{"formula": "ordered Mg0.75Zn0.25Cl2", "sg": "R-3m", "xc": "r²SCAN+rVV10", "electron effective mass for density of states calculations [m_0]": 0.51, "effective conduction band density of states (300 K) [cm^-3]": 9.2e+18, "spacing of the two lowest CBs [eV]": 1.61, "mh [m_0]": 3.5, "density-of-states mass md* for holes [m_0]": 11, "effective DOS Nv (T = 300 K) [cm^-3]": 9e+20}